DFT results

We ran r²SCAN on Pd5PtZn6 (space group No. 71) and found that its DOS at the Fermi level (SOC included) is 0.31 per eV per atom. We ran r²SCAN on CaAuInAl (space group C2/m) and found that its DOS at the Fermi level (SOC included) is 0.30 per eV per atom. We ran r²SCAN on Nb3Co3Ir2 (space group Pmmm) and found that its DOS at the Fermi level (SOC included) is 0.68 per eV per atom and its cohesive energy E_c including the spin-orbit interaction is 5.98 eV/atom. We ran r²SCAN on NpCuAs2 (space group No. 129) and found that its DOS at the Fermi level (SOC included) is 0.37 per eV per atom. We ran r²SCAN on Rh2SnSi (space group No. 14) and found that its DOS at the Fermi level (SOC included) is 0.40 per eV per atom. When Sr5Pt3 (space group No. 130) is calculated with r²SCAN, the DOS at the Fermi level (SOC included) is 0.37 per eV per atom. We ran r²SCAN on Rb3ZnSn4 (space group No. 59) and found that its DOS at the Fermi level (SOC included) is 0.36 per eV per atom. We ran r²SCAN on Hf4AgZn (space group No. 123) and found that its DOS at the Fermi level (SOC included) is 0.52 per eV per atom. We ran r²SCAN on TiTaPt6 (space group No. 123) and found that its DOS at the Fermi level (SOC included) is 0.77 per eV per atom and its cohesive energy E_c including the spin-orbit interaction is 6.13 eV/atom. We ran r2SCAN+rVV10 on InSb2Se (space group No. 8) and found that its DOS at the Fermi level (SOC included) is 0.24 per eV per atom. We ran r²SCAN on V6SnGe (space group Amm2) and found that its DOS at the Fermi level (SOC included) is 0.73 per eV per atom. When ZrTaCo2 (space group No. 11) is calculated with r²SCAN, the DOS at the Fermi level (SOC included) is 0.69 per eV per atom and the cohesive energy E_c including the spin-orbit interaction is 5.77 eV/atom. When Sr2IrO3 (space group No. 71) is calculated with r²SCAN, the DOS at the Fermi level (SOC included) is 0.31 per eV per atom. When WCo2Ni (space group P4/mmm) is calculated with r²SCAN, the DOS at the Fermi level (SOC included) is 0.45 per eV per atom and the cohesive energy E_c including the spin-orbit interaction is 5.23 eV/atom. When TlNiNpS3 (space group No. 11) is calculated with r²SCAN, the DOS at the Fermi level (SOC included) is 0.26 per eV per atom. When Hf9Ni11 (space group I4/m) is calculated with r²SCAN, the DOS at the Fermi level (SOC included) is 0.48 per eV per atom and the cohesive energy E_c including the spin-orbit interaction is 5.65 eV/atom.